{"compound": "thermal ALD of Ni2Si on the Ni-terminated (100) face of δ-Ni2Si (b axis shortest, c axis longest) with NiCl2 in the first half-cycle and SiH3N(CH3)2 in the second", "system": "doses: 10 Pa for 2 s then 100 Pa for 10 s, with 5 s purges", "method": "a mean-field microkinetic model on rev-vdW-DF2 (worse than guessing on published processes)", "remark": "this model missed its lab check; growth from the precursor alone may be false; some by-products' volatility is assumed; saturation is unsure, as dense layers rebuild the surface; by-products leave only because the model's crowding weakens their binding; self-limited growth, off the film's composition, with solid C favoured; the amount may depend on the film's assumed reach; growth may be false, as a reactant would probably just condense", "net Ni loading per cycle at T = 100 °C [atoms/nm²]": 12, "net Si loading per cycle at T = 100 °C [atoms/nm²]": 24, "net Ni loading per cycle at T = 200 °C [atoms/nm²]": 26, "net Si loading per cycle at T = 200 °C [atoms/nm²]": 51}
{"compound": "thermal ALD of NiSi on Ni/Si-terminated NiSi(111) from Ni(iPr-amd)2, then SiH4, then H2", "system": "doses: 10 Pa for 2 s then 100 Pa for 10 s then 100 Pa for 10 s, with 5 s purges, iPr-amd: N,N'-diisopropylacetamidinate", "method": "a mean-field microkinetic model on r2SCAN+rVV10//rev-vdW-DF2 (worse than guessing on published processes)", "remark": "this model missed its lab check; growth from the precursor alone may be false; the precursor already loosens a ligand as it lands; the model has no sink for the precursor's carbon, so any that stays limits growth; no growth of NiSi, with solid SiC favoured; that may be false, as this functional puts deposition too far uphill; not yet steady", "net Ni loading per cycle at T = 100 °C [atoms/nm²]": 0.00, "net Si loading per cycle at T = 100 °C [atoms/nm²]": 0.00, "net Ni loading per cycle at T = 200 °C [atoms/nm²]": 0.00, "net Si loading per cycle at T = 200 °C [atoms/nm²]": 0.00}